First-principles data

Crystal & Symmetry & Case & Theory & Result & measured \\
\hline
Zr6PdZn & I4/mmm & - & isotropic Eliashberg theory in PBEsol & superconducting temperature by isotropic Eliashberg theory 0.6 K & - \\
Ni2 Pd1 Si4 & R-3m & - & isotropic Eliashberg theory in r²SCAN & superconducting temperature by isotropic Eliashberg theory 0.4 K & - \\
Pd1 Pr1 Sn1 & P-62m & - & isotropic Eliashberg theory in r²SCAN & superconducting temperature by isotropic Eliashberg theory 0.0 K & - \\
Ti$_{2}$GeC MAX phase & P6$_{3}$/mmc & spin-orbit: if heavy & isotropic Eliashberg theory in r²SCAN & superconducting temperature by isotropic Eliashberg theory 0.2 K & superconducting temperature 9.8 K (electrical resistance) \\
C1 O1 Ti4 & I4$_{1}$md & - & isotropic Eliashberg theory in r²SCAN & superconducting temperature by isotropic Eliashberg theory 0.0 K & - \\
Hf2NbIn & Cmcm & spin-orbit: if heavy & Eliashberg theory (on r²SCAN's linear response, with PBEsol's spin-orbit correction) & superconducting temperature by isotropic Eliashberg theory 1.9 K; superconducting temperature by anisotropic Eliashberg theory in r2SCAN, with any correction for spin-orbit coupling 2.0 K; electron-phonon coupling λ 0.57; logarithmic mean energy of the phonons that couple in r2SCAN, with any correction for spin-orbit coupling 13.2 meV; Sommerfeld coefficient γ in r2SCAN, with any correction for spin-orbit coupling 12.54 mJ/(mol K²); London penetration depth without defects in r2SCAN, with any correction for spin-orbit coupling 91 nm & - \\
N4 Sc4 Zr1 & I4/m & - & isotropic Eliashberg theory in r²SCAN & superconducting temperature by isotropic Eliashberg theory 0.0 K & - \\
C3 Ga1 Nb4 & P6$_{3}$/mmc & - & isotropic Eliashberg theory in r²SCAN & superconducting temperature by isotropic Eliashberg theory 0.6 K & - \\
Nb3 Se2 & I4/mmm & - & isotropic Eliashberg theory in r²SCAN & superconducting temperature by isotropic Eliashberg theory 0.3 K & - \\
N2 Ti3 Zn1 & P6$_{3}$/mmc & - & isotropic Eliashberg theory in r²SCAN & superconducting temperature by isotropic Eliashberg theory 0.3 K & - \\
K2 P3 Pd4 & I-4m2 & - & isotropic Eliashberg theory in r²SCAN & superconducting temperature by isotropic Eliashberg theory 11.2 K & - \\
Sc2TiN3 & Immm & spin-orbit: if heavy & isotropic Eliashberg theory in r²SCAN & superconducting temperature by isotropic Eliashberg theory 0.7 K & - \\
C3 Ga1 Hf4 & P6$_{3}$/mmc & - & isotropic Eliashberg theory in r²SCAN & superconducting temperature by isotropic Eliashberg theory 0.0 K & - \\
Cu2 Zn1 Zr1 & Fm-3m & - & isotropic Eliashberg theory in PBEsol & superconducting temperature by isotropic Eliashberg theory 0.0 K & - \\
Sn4SbTe3 & I4/mmm & - & isotropic Eliashberg theory in PBEsol & superconducting temperature by isotropic Eliashberg theory 1.3 K & - \\
Ge1 Ni1 Sc1 & Pnma & - & isotropic Eliashberg theory in r²SCAN & superconducting temperature by isotropic Eliashberg theory 0.2 K & - \\